Calculated properties

K$_{4}$AgAuP$_{2}$ in C2/m, #12 / hybrid DFT (HSE06) (remark: doubtful: it includes the strain energy of another functional's geometry) / energy of mixing from K2AuP and K2AgP in the Cmcm structure -1.264 meV/atom